DFT results

| Formula | Space group | System | Theory | Remark | Calculated band gap [eV] | lab value |
|---|---|---|---|---|---|---|
| monoclinic SnWO₅ | Pm | +1.6% biaxial strain in the (001) plane | r2SCAN | - | 0.88 | - |
| orthorhombic ordered W₀.₇₅Mo₀.₂₅Se₂ | Pmm2 | +1.5% biaxial strain in the (010) plane | PBE0@PBE | - | 1.97 | - |
| trigonal TaCrAlC | P3̄m1 | - | AM05 | - | 0.00 | - |
| wurtzite LiBr | - | -4.5% uniaxial strain along [1-100] | GW (G0W0 from PBE) | - | 7.32 | unstrained LiBr (rock salt, Fm-3m): band gap 7.6 eV (mostly low-temperature values) |
| tetragonal NaYZr₂O₆ | P4/mmm | at 4 GPa | HSE06@PBE | - | 4.52 | - |
| tetragonal BaO | P4/nmm | - | HSE06 | - | 4.86 | BaO (Fm-3m): band gap 4.2 eV (single crystal) |
| monoclinic GeSSe | Cc | - | PBE+D3(BJ) | - | 1.83 | - |
| trigonal Hf₂MoN₃ | P3̄m1 | on the lattice of Ti2MoN3 | PBEsol | - | 0.00 | - |
| Ge3S2Se | P-3m1 | - | revPBE | - | 0.00 | - |
| trigonal ordered W₀.₅Mo₀.₅S₀.₇₅Se₁.₂₅ | P3m1 | -3% biaxial strain in the (0001) plane | PBE | - | 0.63 | - |
| HfTi3O8 | P-4m2 | +4.5% shear strain between [110] and [001] | PBE | doubtful: the cells may differ in a second way, such as a distortion that only some of them made, so their differences needn't come from the stated change | 2.16 | - |
| trigonal In₂O₃ | P3₁21 | +1% biaxial strain in the (11-20) plane | r2SCAN+rVV10 | - | 0.75 | unstrained In2O3 (bixbyite, Ia-3): band gap 2.7 eV (indirect, from optical absorption, approximate) |